Simulation summary

CuGeAsS(11-20) surface in #160, 3.8 Å film by DFT-LDA → VBM depth below vacuum 5.4 eV
IrMnHf2(110) surface in #123, 6.7 Å film by DFT (PBEsol) → electronic DOS in a window of about ±0.2 eV centered on the Fermi energy 0.924 states/eV per atom, DOS spin polarization near EF -39.30 %, largest local magnetic moment (spin contribution) 2.429 μ_B